DFT results

Within DFT (r2SCAN), In3Al2P5 (space group I-4m2) (+2% biaxial strain in the (001) plane, other dimensions held) is found to have an average nearest-neighbour interatomic distance of 2.500 Å, a shortest In–X distance (X in the first shell) of 2.566 Å and a maximum distance from In to its first-shell neighbors of 2.576 Å.
Within DFT-PBEsol, trigonal Co$_2$ZrLaSi$_2$ (space group No. 164) (-1% biaxial strain in the (0001) plane) (remark: without LO-TO splitting) is found to have a maximum zone-center phonon frequency (no LO-TO splitting) of 339 1/cm.
monoclinic Al$_4$SrO$_7$ (space group No. 15) (+2% biaxial strain in the (001) plane) was studied in vdW-DF2, where its calculated electronic band gap equals 3.69 eV. In experiments on Al4SrO7 (C2/c), the optical gap is 5.11 eV (powder, doped with 15% Dy3+, combustion synthesis, UV absorption).
Within evGW@r²SCAN, trigonal Zr$_3$SSe$_5$ (space group No. 156) (at 2 GPa) is found to have a calculated electronic band gap of 0.89 eV.
CsYHgF6 (space group P312) (-1% uniaxial strain along [0001]) was studied in TM, where its calculated E$_g$ (direct) equals 3.522 eV.
Within DFT (r2SCAN), MgZnO2 (space group P63mc) is found to have an a of 3.237 Å, a cell length c of 10.43 Å, a mass density of 4.269 g cm⁻³, an average nearest-neighbour interatomic distance of 1.969 Å, a shortest O–X distance (X in the first shell) of 1.962 Å and a maximum distance from O to its first-shell neighbors of 1.984 Å.
Within EAM (force field), tetragonal NiCu$_5$Pt$_2$ (space group No. 139) (-1% biaxial strain in the (100) plane) is found to have a frequency of the lowest Γ-point optical mode (negative values denote imaginary frequencies) of 65.67 1/cm.
Within DFT (LDA), HP3-SiS$_2$ (+0.5% uniaxial strain along [100]) is found to have a calculated electronic band gap of 3.00 eV.
CaAl2Si2 (space group P63/mmc) was studied in MS0 (remark: doubtful: it includes the strain energy of another functional's geometry), where its enthalpy of formation equals -0.26 eV per atom.
Within PET-OMat-S+D3(BJ) (machine-learned potential), AgHSe (space group Aem2) is found to have a K$_0$ of 18 GPa.
tetragonal FeW$_5$ (space group No. 123) was studied in HSE12s, where its total magnetic moment per atom equals 0.43 μ_B/atom.
InSb-IV (space group No. 63) (+2.4% uniaxial strain along [001], other dimensions held) was studied in r²SCAN-L (remark: doubtful), where its E(ε) − E(0) equals 1.416 meV atom⁻¹.